Simulation summary

gaseous FeOBr2⁺, sextet, rearranged, cation of: dibromooxoiron by ωB97X-D3(BJ) → Fe-O internuclear distance 1.799 angstrom, d_min(Fe–Br) 2.192 angstrom